Calculated properties

At the r2SCAN+U+rVV10 level, Na3Mn2FeO6 (space group C2/m) shows a net magnetization of 0.00 μB/atom.
At the rev-vdW-DF2 level, PmHBr2 (space group P6_3/mmc) (remark: 4f moments left out) shows a net magnetization of 0.00 μB/atom.
According to r2SCAN+rVV10, Li7BeB3N6 (space group C2) has a net magnetization of 0.00 μB/atom.
At the GGA-PBE level, Li2Cu2HfS4 (space group P222) shows a net magnetization of 0.00 μB/atom.
At the GGA-PBE level, Sb2O3 (space group Pmn2_1) shows a net magnetization of 0.00 μB/atom.
At the HSEsol level, MgCdSi2As4 (space group I-4) shows a net magnetization of 0.00 μB/atom.
According to r2SCAN+rVV10, SrIn2Se4 (space group I422) has a net magnetization of 0.00 μB/atom.
According to r²SCAN, Ra2OSe (space group P4/nmm) has a net magnetization of 0.00 μB/atom.
According to GGA-PBE, CaTeO3 (space group P6_3mc) has a net magnetization of 0.00 μB/atom.
According to GGA-PBE, LiSc4Mg5 (space group P4/mmm) has a net magnetization of 0.00 μB/atom.
According to r2SCAN+D4, Hg7O6F2 (space group C2) has a net magnetization of 0.00 μB/atom.
According to r²SCAN, Li2ZnB2O5 (space group Cm) has a net magnetization of 0.00 μB/atom.
According to GGA-PBE, Mg2Zr6Pt (space group I4/mmm) has a net magnetization of 0.00 μB/atom.
At the r²SCAN level, MnFe2Co3 (space group P-3m1) shows a net magnetization of 2.33 μB/atom.
According to r²SCAN, SrBeNCl (space group Cmce) has a net magnetization of 0.00 μB/atom.
According to r2SCAN+rVV10, Sr2Ni5O10Br2 (space group P-1) (remark: the magnetic order is undecided) has a net magnetization of 0.00 μB/atom.